Simulation summary

compound & symmetry & case & functional & result \\
\hline
Ag4Sn & I4/m & - & PET-OMat-S (machine-learned potential) & C44 29.86 GPa; Voigt-Reuss-Hill Poisson ratio ν_VRH 0.409; longitudinal acoustic velocity (polycrystalline average) 3.203 km s⁻¹; isotropic aggregate V_S 1.258 km s⁻¹; elastic-constant Debye temperature T_D 158.8 K \\
HfWMo2Si8 & Cmmm & neutral H interstitial, 24-atom cell & DFT-r2SCAN & maximum host-atom displacement 0.094 angstrom \\
CuPd2(101) & I4/mmm & 13.2 Å thick film & MGGAC & density of states within about 0.2 eV of the Fermi energy 1.076 states/eV per atom \\
MnZnCr4S8 & F-43m & - & DFT-r2SCAN & largest local spin magnetic moment μ_spin 4.215 μ_B \\